Within LAK on r2SCAN geometries, a Ga atom (bonded to 4 O; 3.89 Å from the defect) at an O vacancy (charge 0; the missing O was bonded to 4 Zn; nearest metals Zn at 1.7 Å, Zn at 1.8 Å, Zn at 2.0 Å, Zn at 3.1 Å and Zn at 3.3 Å) in amorphous oxide of Ga and Zn in the atomic ratio 1:2 (remark: such values missed their lab check; a learned potential made the glass) is found to have a C_Q (e²qQ/h) of ⁷¹Ga of 19.9 MHz. rutile TiO2 with 2 In for Ti and 1 O vacancy in 16 formula units (lowest arrangement found, stress-free, space group P1, the ideal rutile cell's axes a ≤ b, single domain at 0 K and fixed strain) was studied in r2SCAN+rVV10 with PBEsol's Born charges and ε∞ (remark: this method missed its lab check; the rutile cell can't hold a distortion that may lower it; undoped rutile TiO2 comes out much too soft), where its large-signal permittivity along c over ±1 MV/cm equals 142, its change in c-axis polarization on applying 1 MV/cm along c with the stiffer polarity equals 12.23 μC/cm², its dielectric energy density at 1 MV/cm along the stiffer of the ±c directions equals 5.91 J/cm³, its induced polarization at 1 MV/cm in the softer direction along the c axis equals 12.77 μC/cm² and its stored energy density at 1 MV/cm along c (softer field polarity) equals 6.28 J/cm³. Within PBEsol on rescaled r2SCAN geometries, the Mn-S complex formed by replacing two Cu atoms with one Mn and one S in copper (space group #225) (108-site supercell) (remark: the same calculation in r2SCAN missed its lab check on indium's pairs in Cu and Ag) is found to have a binding energy of the lowest-energy configuration found (positive = attractive) of 0.115 eV. Within RPBE//r2SCAN+rVV10, the reaction CH3* + H* → CH4(g) (recombinative desorption) at the two atoms of one dimer (Ge-CH3 and Sn-H) on otherwise Cl-terminated Ge(001)-(2×1) (2.56 nm² cell) (remark: r2SCAN+rVV10 missed its lab check on barriers; the surface rearranged as it relaxed) is found to have an activation energy of 1.75 eV and a reverse barrier from the adsorbed products of 1.71 eV.